DFT results

Within HISS, a threefold-coordinated Ga with a dangling bond, bonded to two As and one O, near the interface of Al2O3 on the cation-terminated In0.5Ga0.5As(001) surface (0.5 Å into the In0.5Ga0.5As from interface 2, the lower cation-terminated (001) face of In0.5Ga0.5As against Al2O3, total charge 0, reaction: Ga-F + H2O → Ga-OH + HF) (remark: one path at one site in one model; an end point may not be fully relaxed; the path dips below its end; not checked against measurements) is found to have a product-state energy referenced to the isolated neutral passivated defect and gaseous H2O of 0.19 eV.